{"compound": "MnSb2", "space_group": "Pa-3", "system": "(302) surface", "method": "r2SCAN", "work function [eV]": 4.5}